When Bi_Se in cadmoselite (CdSe) is calculated with r2SCAN+rVV10 with HSE06 band edges (remark: spin-orbit coupling matters here, and is left out; this method missed its lab check), the donor level (0/+) above E_v is 0.58 eV, the donor level (0/+) below E_c is 1.00 eV, the acceptor level (-/0) above E_v is 1.08 eV and the acceptor level (-/0) below E_c is 0.50 eV.
When the loss of one Cl atom from adsorbed AlHCl2 to the Al/Ru-terminated RuAl(110) surface, leaving AlHCl* and Cl* is calculated with r2SCAN+rVV10//rev-vdW-DF2 (remark: this method puts whole depositions too far uphill; the slab's lower magnetic state isn't used), the ΔE_rxn (species adsorbed separately) is -0.20 eV.
We ran PBEsol on HSE06 geometries on a nearest-neighbor Cl_O–N_O pair in m-ZrO2 (charge +1, spin 1/2, on the O site with 3 Zr at a mean 2.09 Å and the O site with 3 Zr at a mean 2.09 Å, about C1 symmetry, nucleus: Zr with 5 O at 2.04 to 2.24 Å, 1 N at 2.16 Å and 1 Cl at 2.63 Å, 2.16 Å from the atom with the most spin) (remark: this charge is never the stable one; the sign means little, as η is near 1) and found that its quadrupole interaction constant eQV_zz/h for zirconium-91 is -36.5 MHz.
When the etch step *GeF + HF(g) → *GeF-F + H (on 1 O) (HF splitting its H-F bond; once the site has reacted with 1 HF) on clean rutile GeO2(110) surface (1.07 nm² surface cell) is calculated with r2SCAN+rVV10 (remark: sensitive to the slab's thickness), the zero-point energy correction to the adsorption energy prior to reaction is 0.09 eV.
We ran DFT-r2SCAN on diffusive transport of sulfur along the Σ3[1-10](112) symmetric tilt GB in molybdenum (bcc) (remark: this method missed its lab check) and found that its energy of substitutional S above the most favourable S configuration there is 0.00 eV and its E(S interstitial or interstitialcy) − E(most stable S state there) is 0.93 eV.
We ran DFT-r2SCAN on B on Si's site next to interstitial O in 4H-SiC (P63mc) (4H polytype, charge 0, C1 but nearly Cs symmetry, local vibrational mode: the 2nd highest of 3) and found that its harmonic vibrational frequency shift on substituting ¹⁰B for the defect's ¹¹B is 25.7 cm^-1.
We ran TASK on r2SCAN geometries on 4H-SiC (P63mc) with O on 1.56% of the Si sites (7.6×10²⁰ cm⁻³) (periodic array of neutral dopants, site beside 4 C (hexagonal), at the undoped r2SCAN lattice, site symmetry m, no spin-orbit coupling) (remark: not checked against measurements; another form is close in energy, and other methods may prefer it; one dopant per cell can't show mixed charge states) and found that its host-band free-carrier density normalised to the dopant density is 0.00.
When an O atom (bonded to 2 In and 1 Ga; 3.49 Å from the defect) at an O vacancy (charge +2; the missing O was bonded to 1 In, 2 Ga and 1 Zn; nearest metals In at 2.3 Å, Ga at 2.3 Å, Ga at 2.4 Å, Zn at 2.9 Å and Ga at 3.0 Å) in In-Ga-Zn oxide (amorphous, 3:2:1 metal atomic ratio) is calculated with HSE06 on r2SCAN geometries (remark: such values missed their lab check; a learned potential made the glass), the C_Q (e²qQ/h) of ¹⁷O is 5.01 MHz.
When the Si-H bond of Si(SiH3)2(OH)-H, a cluster model of Si, cleaved in water by HF2⁻ with NH4⁺ (associative reaction path, 1 M etchant as a preformed complex, 3 added explicit waters) is calculated with ωB97M-V/SMD//B3LYP-D4 (remark: this method missed its lab check), the gas-phase electronic contribution to the activation free energy at 25 °C is 38.0 kJ mol⁻¹, the continuum solvation contribution to the Gibbs energy of activation at 25 °C is -24.6 kJ mol⁻¹, the vibrational zero-point term in the activation Gibbs energy at T = 25 °C is 3.4 kJ mol⁻¹, the thermal enthalpy correction to ΔG‡ (excluding ZPE) at 25 °C is -3.7 kJ mol⁻¹ and the activation entropy term −TΔS‡ at 25 °C is 59.3 kJ mol⁻¹.
When the reaction Hf(CH3CN)* + CH3CN(g) → Hf(CH3CN)2* at a top Hf atom (originally bonded to 6 F) on (100) HfF4 (1.52 nm² surface cell) is calculated with RPBE//r2SCAN+rVV10 (remark: not checked against measurements; a state may be metastable), the ΔE_uptake of the ligand is -0.02 eV.
When interstitial Cd in Ti2AlC (P63/mmc) is calculated with DFT-r2SCAN (remark: not checked against measurements; it pushes an atom of Al off its site), the solution energy of Cd relative to bulk Cd is 1.55 eV.
When Zr on Ga's site in zinc-blende GaAs (F-43m) (charge 0, spin 1/2, about D2 symmetry) is calculated with DFT-HSE06, the summed spin population Σρ(As) is 0.13 electrons, the summed spin population Σρ(Ga) is 0.13 electrons and the summed spin population Σρ(Zr) is 0.74 electrons.
When an O atom (bonded to 2 Ga and 1 Zn; 3.64 Å from the defect) at an O vacancy with one H 2.2 Å away (charge -1; as H on metal; the missing O was bonded to 3 Ga; the metals nearest to the vacant site are Ga at 1.6 Å, Ga at 1.6 Å, Ga at 2.5 Å, Ga at 3.2 Å and Ga at 3.3 Å) in In-Ga-Zn oxide (amorphous, 1:3:2 metal atomic ratio) is calculated with LAK on r2SCAN geometries (remark: such values missed their lab check; a learned potential made the glass; metals trap two of the electrons, and in HSE06 such forms are almost never as stable as charge +1), the C_Q (e²qQ/h) of ¹⁷O is 4.98 MHz.
When H2O* → OH* + H* on Cp-precovered Ru(0001) (1.9 Cp/nm²) (surface cell area 1.59 nm²) is calculated with harmonic transition-state theory on optB88-vdW//rev-vdW-DF2 (remark: the same calculation in rev-vdW-DF2 missed its lab check on clean surfaces' barriers), the base-10 logarithm of the forward reaction rate constant in s⁻¹ at 200 °C is 7.2, the base-10 logarithm of the forward reaction rate constant in s⁻¹ at 300 °C is 8.1, the base-10 logarithm of the forward reaction rate constant in s⁻¹ at 400 °C is 8.8 and the log10 of the site-normalized backward rate constant in s⁻¹ at unit coverages, 300 °C is 3.3.
When one impact of a neutral 50 eV Ar atom on α-quartz SiO2(0001) with 9.7 geminal silanols/nm² and 5.6 added HF/nm² (normal incidence, aimed 0.1 Å from the highest Si atom, on a line passing 0.63 Å from O 3.1 Å above the top and 0.63 Å from H 2.6 Å above the top, slab at 0 K) is calculated with r2SCAN molecular dynamics (remark: not checked against measurements; the total energy wasn't well conserved; one trajectory, not a mean), the outgoing kinetic energy of the scattered argon projectile is 1.82 eV, the Ar energy retention on reflection is 3.6 %, the kinetic energy of the H2O (loose before the impact) ejected from the front is 2.92 eV, the rotational and vibrational kinetic energy of the H2O (loose before the impact) ejected from the front (as it comes clear) is 0.17 eV, the kinetic energy of the O2H4 (stretched, or already in pieces) (from the loose H3O and H2O) ejected from the front is 1.58 eV and the rotational and vibrational kinetic energy of the O2H4 (stretched, or already in pieces) (from the loose H3O and H2O) ejected from the front (as it comes clear) is 2.23 eV.
We ran RPBE//r2SCAN+rVV10 on the reaction O-H* + AlMe2(OiPr) → O-AlMe(OiPr)* + CH4 (first ligand exchange) on α-Al2O3(0001), chlorinated, 5.1 terminal Cl plus 5.1 bridging OH per nm² (1.37 nm² surface cell) (remark: not checked against measurements) and found that its binding energy before reaction (negative if bound) is 0.70 eV, its energy change on going from the separated reactants to the separated products is -0.31 eV, its overall reaction energy at the best site found, separated reactants to separated products is -0.54 eV, its pre-desorption reaction energy, from separated reactants to adsorbed products is -0.25 eV and its energy of desorption of the gaseous product is -0.05 eV.